Computed values

Formula, Space group, Case, Functional, Magnetic moment [μB/atom]
monoclinic Fe2S3N, No. 12, "C2/m ordered phase, 0% dissimilar pairs", HSE12s, 0.17
tetragonal Li4RhO4, No. 87, -, PBEsol, 0.33